DFT results

Crystal, Case, Method, Remark, ΔE_elec(triplet − singlet) [eV]
gaseous Sc(SH), name: (sulfanyl)scandium, B2GP-PLYP-D3(BJ)//ωB97X-D3(BJ), a ground state's spin is unsure, 0.08
gaseous AsClBr⁻, "singlet, anion of: bromochloroarsenic", ωB97M-V//ωB97X-D3(BJ), a ground state's spin is unsure, 0.11
gaseous Ta(NtBu)⁺, "singlet, cation of: (tert-butylimido)tantalum", PBE0-D3(BJ)//ωB97X-D3(BJ), a ground state's spin is unsure, -0.03
gaseous Sc(OH)2⁻, "singlet, anion of: dihydroxoscandium", PBE0-D3(BJ)//ωB97X-D3(BJ), -, 0.45
gaseous Ta(NtBu)(NEtMe), name: (tert-butylimido)(ethylmethylamido)tantalum, r2SCAN-D4//ωB97X-D3(BJ), -, 0.26
gaseous Sc(NH2), name: amidoscandium, r2SCAN-D4//ωB97X-D3(BJ), -, 0.12
gaseous TaCl2(NH2), name: amidodichlorotantalum, PBE0-D3(BJ)//ωB97X-D3(BJ), a ground state's spin is unsure, -0.06
gaseous TeOCl⁻, "singlet, anion of: chlorooxotellurium", r2SCAN-D4//ωB97X-D3(BJ), a ground state's spin is unsure, -0.05
gaseous LaBr2⁻, "singlet, anion of: lanthanum dibromide", ωB97M-V//ωB97X-D3(BJ), -, 0.37
gaseous RuCl3(NH2), name: amidotrichlororuthenium, B2GP-PLYP-D3(BJ)//ωB97X-D3(BJ), -, 0.31
gaseous HfCp2Br⁻, "singlet, anion of: bromobis(cyclopentadienyl)hafnium", PBE0-D3(BJ)//ωB97X-D3(BJ), -, 0.08
gaseous RhMe2⁻, "singlet, anion of: dimethylrhodium", PBE0-D3(BJ)//ωB97X-D3(BJ), -, 0.43
gaseous W(OH)3⁺, "singlet, cation of: trihydroxotungsten", B2GP-PLYP-D3(BJ)//ωB97X-D3(BJ), -, 0.40
gaseous ZrOF⁻, "singlet, anion of: fluorooxozirconium", PBE0-D3(BJ)//ωB97X-D3(BJ), -, 0.30
gaseous ReO2Me, name: methyldioxorhenium, r2SCAN-D4//ωB97X-D3(BJ), -, 0.12
gaseous NbOF2⁻, "singlet, anion of: difluorooxoniobium", PBE0-D3(BJ)//ωB97X-D3(BJ), -, 0.07
gaseous HfH2, name: hafnium dihydride, B2GP-PLYP-D3(BJ)//ωB97X-D3(BJ), -, 0.23
gaseous HfCpMe2⁻, "singlet, anion of: (cyclopentadienyl)dimethylhafnium", ωB97M-V//ωB97X-D3(BJ), -, 0.31
gaseous AuO⁻, "singlet, anion of: gold monoxide", PBE0-D3(BJ)//ωB97X-D3(BJ), -, 0.23
gaseous RuHF3, name: trifluorohydridoruthenium, B2GP-PLYP-D3(BJ)//ωB97X-D3(BJ), a ground state's spin is unsure, 0.06
gaseous LaH, name: lanthanum monohydride, B2GP-PLYP-D3(BJ)//ωB97X-D3(BJ), -, 0.13
gaseous IrOCl4⁺, "singlet, rearranged, cation of: tetrachlorooxoiridium", ωB97M-V//ωB97X-D3(BJ), -, 0.65
gaseous ZrCl2(NMe2)⁻, "singlet, anion of: dichloro(dimethylamido)zirconium", PBE0-D3(BJ)//ωB97X-D3(BJ), -, 0.07
gaseous Ni(NH3), name: amminenickel, B2GP-PLYP-D3(BJ)//ωB97X-D3(BJ), a ground state's spin is unsure, 0.07